Simulation summary

- Y2ZrIr3 (P4/mmm, No. 123): MS0 ΔHf -0.78 eV/atom
- TiSe3 (Cmcm, No. 63), +2.4% (010) biaxial strain, out-of-plane dimension fixed: GFN1-xTB (tight binding) DOS within ~0.2 eV of EF 0.169 states/eV per atom, strain energy 8.709 meV per atom, mean in-plane stress σ∥ (positive = tensile) 3.215 GPa
- ordered Ga0.8Al0.2Sb (Cm, No. 8), +0.8% (11-20) biaxial strain: PET-MAD-S 1.6 (machine-learned potential) strain energy 1.136 meV per atom, mean in-plane stress σ∥ (positive = tensile) 0.786 GPa
- LaFe2Ga (P6_3/mmc, No. 194), (11-20)-layered antiferromagnetic order: DFT-PBEsol total magnetic moment per atom 0.00 Bohr magnetons per atom
- Ti7Bi (I4/mmm, No. 139), -3% (110) biaxial strain: DFT (LDA) computed energy band gap 0.00 eV
- Hf2MoCd (P4/mmm, No. 123): DFT (LDA) computed energy band gap 0.00 eV
- Li2GeS3 (Imm2, No. 44): DFT (LDA) harmonic average of the effective mass of holes over crystal directions 1.027 m_e
- Na2PbBr4 (C2/m, No. 12): DFT-PBEsol computed energy band gap 2.78 eV
- Ba3C (Cmme, No. 67): DFT (r2SCAN) volume per atom 41.6 Å^3/atom
- C9H5N (P-1, No. 2), -0.75% (001) biaxial strain: AK13 CBM effective mass 4.66 m_e
- PbSn2CdTe4 (Pmm2, No. 25): DFT (LDA) (remark: doubtful: it includes the strain energy of another functional's geometry) ΔHf -0.25 eV/atom
- LiS (P6_3/mmc, No. 194), +4.5% (0001) biaxial strain, out-of-plane dimension fixed: DFT (LDA) CBM effective mass 0.59 m_e
- MgMnCu2N (P4/mmm, No. 123): DFT (r2SCAN) ΔHf 0.01 eV/atom
- Fe7Co2 (P-3m1, No. 164), +0.5% (0001) biaxial strain: EAM (force field) volume per atom 11.7 Å^3/atom
- MnFeSe2 (P-4m2, No. 115): rev-vdW-DF2 density 6.163 g/cm3, average nearest-neighbor distance 2.373 Å, length of lattice vector a 3.543 Å, lattice parameter c 5.767 Å, average nearest-neighbor distance at the 8-coordinate Fe site 2.439 Å
- Zn2HgTe3 (P1, No. 1), -1.2% axial strain in the [001] direction: DFT (r2SCAN) maximum first-shell bond length around mercury 3.208 Å, strain averaged over the two transverse directions 0.465 %
- ordered MgSn0.5Si0.5N2 (I-42m, No. 121), [001] axis strained by +1%, remaining dimensions unchanged: LAK strain energy 0.599 meV per atom, longitudinal stress in uniaxial tension (+) or compression (−) 2.346 GPa
- Au5Al3 (P4/mmm, No. 123): hybrid DFT (HSE06) volume per atom 16.5 Å^3/atom
- NaBi2S3F (P2_1/m, No. 11): DFT (r2SCAN) ΔHf -1.06 eV/atom
- Nb8AlCr3Mo4 (Pm-3m, No. 221): MACE-MPA-0 (machine-learned potential) ΔHf -0.05 eV/atom
- Sc3RuGa2Zn3 (P-62m): PBEsol+DMFT maximum dynamically screened moment of a d shell in the paramagnetic state 0.111 μ_B, maximum short-time (τ = 0) d-shell moment 1.394 μ_B, mass enhancement factor 1.031
- BaBiS3 (Pm-3m): DFT-PBEsol (remark: without LO-TO splitting) highest-frequency Γ mode without LO–TO splitting 277 cm^-1
- brookite TiO2 (Pbca, No. 61), under +3.6% shear between [001] and [100]: DFT (r2SCAN) CBM effective mass 1.37 m_e; vs observed: unstrained TiO2 (anatase, I41/amd): electron mass 1 m_e (smallest effective mass, slightly oxygen-deficient)
- ordered Na0.8Li0.2I (R-3m, No. 166), +2% (11-20) biaxial strain, out-of-plane dimension fixed: DFT-PBEsol harmonic average of the effective mass of holes over crystal directions 0.865 m_e, strain energy 3.025 meV per atom, mean in-plane stress σ∥ (positive = tensile) 0.759 GPa
- C34H28N4 (C2/m, No. 12), at 3 gigapascals: r2SCAN+D3(BJ) maximum first-shell bond length around nitrogen 1.153 Å, ΔV/V0 -14.58 %
- Zr4Te5S (C2/m), +3% biaxial strain in the (010) plane, other dimensions held: DFT (LDA) computed energy band gap 0.00 eV
- Pu4BiAs3 (Pm-3m, No. 221): DFT-PBEsol total magnetic moment per atom 2.49 Bohr magnetons per atom
- PtNi3S6 (R-3), R-3 order with 12% unlike pairs: PET-OMat-S (machine-learned potential) volume per atom 15.7 Å^3/atom
- NiPt3Te4 (Fmmm): DFT-PBEsol computed energy band gap 0.00 eV
- TiPt2Al (P4/mmm): DFT (r2SCAN) DOS within ~0.2 eV of EF 0.710 states/eV per atom, mean carrier speed at the Fermi energy 3.693 10⁵ m/s
- HfCo8 (I4/mmm, No. 139): DFT-PBEsol ΔHf -0.06 eV/atom
- ScNiC2 (Amm2): DFT-PBEsol volume per atom 10.4 Å^3/atom